First-principles data

formula  case  method  remark  result
low-density amorphous InGaZnO4 (4.75 g/cm³)  In atom (bonded to 4 O and 1 H; to 5 O without the defect; 1.84 Å from the defect) at an O vacancy holding two H (charge 0; as two H on metals; the missing O was bonded to 2 In and 1 Zn; nearest metals In at 2.1 Å, In at 2.5 Å, Zn at 2.5 Å, Zn at 2.6 Å and Zn at 3.7 Å)  HSE06 on r2SCAN geometries  such values missed their lab check, which had only other elements; a learned potential made the glass  quadrupole coupling C_Q of ¹¹⁵In -290 MHz
α-cristobalite SiO2(101) with 4.9 single silanols per nm²  reaction O-Hf(C5H5)(NMe2)2* + NH3 → O-Hf(C5H5)(NH2)(NMe2)* + HNMe2 (co-reactant's ligand exchange; following O-H* + HfCp(NMe2)3 → O-Hf(C5H5)(NMe2)2* + HNMe2; the grafted Hf is bonded to one O of the surface), 1.63 nm² cell  RPBE//r2SCAN+rVV10  not checked against measurements  adsorption energy before reaction (negative if bound) -0.32 eV; reaction energy (from the separated reactants to the separated products, at the best site found) -0.39 eV
clean Ru(0001)  reaction RuCp2 → C10H9Ru* + H* (by C-H scission; RuCp2 = bis(cyclopentadienyl)ruthenium) at a full inhibitor layer of ethanol (bound by EtOH → C2H5O* + ½ H2; 5.7 per nm²), 1.57 nm² cell  r2SCAN+rVV10  an unconfirmed saddle; the inhibitors move aside, over an unknown barrier  reacting C-H distance at the transition state 1.53 Å; reacting H-Ru distance at the transition state 1.66 Å; reacting C-Ru distance at the transition state 2.06 Å